Computed values

With HSE03, we obtain for ordered Cd₀.₅Hg₀.₅S₀.₅Te₀.₅ [R3m] a theoretical band gap Eg of 0.0 eV.